Calculated properties

Q: What does DFT (PBEsol) give for LiNO3 [R-3c] (+0.8% biaxial strain in the (0001) plane)?
A: The out-of-plane strain ε⊥ for the (0001) orientation is -0.364 %.

Q: What does DFT (PBEsol) give for TiSiC2 [P3m1, No. 156] (remark: doubtful)?
A: The mean electronic dielectric constant ε∞ is 13.90 and the n∞ (orientational average) is 3.728.

Task: estimate the SCC-DFTB (tight binding) result for 3C-Ag (applied [001]–[110] shear of +4.5%).
Answer: density of states within about 0.2 eV of the Fermi energy 0.334 states/eV per atom, average Fermi velocity 11.71 10⁵ m/s, elastic strain energy 0.975 meV per atom and shear stress τ 0.822 GPa

Q: What does PET-OMat-S (machine-learned potential) give for HfTi2C3 [P-3m1, No. 164]?
A: The elastic stiffness constant C44 is 169.7 GPa, the Poisson's ratio νH in the Hill approximation is 0.228, the aggregate compressional wave velocity VP is 7.675 km/s, the shear sound speed (polycrystalline) is 4.558 km/s and the Debye temperature derived from elastic moduli is 675.5 K.

Q: What does DFT (PBEsol) give for MgZnSe2 [P3m1]?
A: The static dielectric constant κ is 8.8.

Q: What does PW91 give for NaCl-type LaS?
A: The density of states within about 0.4 eV of the Fermi energy is 0.543 states/eV per atom.

Q: What does DFT (PBEsol) give for zinc blende BP?
A: The average κL at 300 K is 516.0 W/(m K) and the mean phonon thermal conductivity κph at 300 K, excluding phonon-isotope scattering is 577.2 W/(m K).
Experimentally, it has a thermal conductivity of 4.6 W/(cm K), or 460 W/(m K) (zincblende).

Task: estimate the GLLB-SC result for InAl2N3 [I-4m2, No. 119] ((001) in-plane biaxial strain of -4.5%) (remark: doubtful).
Answer: hole effective mass (harmonic mean over directions) 0.556 mₑ

Q: What does PBE+D3(BJ) give for brucite MgH2O2 [P-3m1] (+3% biaxial strain in the (0001) plane, other dimensions held)?
A: The calculated smallest valence-to-conduction band gap at the same k-point is 4.295 eV.

Task: estimate the PW91 result for MgGeN2 [R-3m, No. 166].
Answer: softest optical mode frequency at q = 0 (negative if unstable) 202.2 cm⁻¹, mean electronic dielectric constant ε∞ 6.345, n∞ (orientational average) 2.519 and optical birefringence (extraordinary minus ordinary) -0.222

Task: estimate the DFT (PBEsol) result for ordered In0.5Ga0.5O [R-3m, No. 166].
Answer: G_VRH 74.61 GPa, E_VRH 191.0 GPa, elastic stiffness constant C11 256.0 GPa, elastic stiffness constant C12 92.18 GPa, elastic stiffness constant C13 57.67 GPa and elastic stiffness constant C33 386.4 GPa

Task: estimate the DFT (PBEsol) result for SnSiO4 [Cmmm] (on the lattice of SnGeO4).
Answer: mean nearest-neighbour (NN) spacing 1.893 Å and mean distance d_avg of the 6 nearest atoms from the Si site 1.882 Å

Task: estimate the DFT (PBEsol) result for ZrC2 [P6/mmm, No. 191].
Answer: ρ0λ along c 8.134 10⁻¹⁶ Ω m²

Task: estimate the DFT (PBEsol) result for TaWGe4 [P4/mmm].
Answer: density of states within about 0.2 eV of the Fermi energy 0.288 states/eV per atom, G_VRH 139.4 GPa, E_VRH 331.7 GPa, elastic stiffness constant C11 292.6 GPa, elastic stiffness constant C12 140.2 GPa and elastic stiffness constant C13 91.18 GPa

Q: What does DFT (PBEsol) give for hexagonal NiSe?
A: The 300 K lattice-scattering resistivity in the basal plane is 31.01 μΩ·cm, the phonon contribution to the c-axis resistivity at 300 K is 19.05 μΩ·cm, the electron-phonon coupling parameter is 0.683 and the average distance an electron travels between collisions at 300 K is 4.042 nm.

Q: What does HSE06 hybrid DFT give for half-Heusler LiInSi?
A: The calculated band gap Eg is 0.53 eV.